Simulation summary

| Crystal | Space group | System | Method | Remark | Substitution energy [eV] |
|---|---|---|---|---|---|
| Ga$_{3}$AlAs$_{4}$ | P2$_{1}$ | $\mathrm{Cd_{Ga}}$ defect (site 3 of 3), site fraction 1/12 | DFT (PBEsol) | - | 0.66 |
| RbICl$_{6}$ | C2/m | $\mathrm{F_{Cl}}$ defect (site 1 of 2), site fraction 1/24 | DFT-LDA | doubtful: it includes the strain energy of another functional's geometry | -1.30 |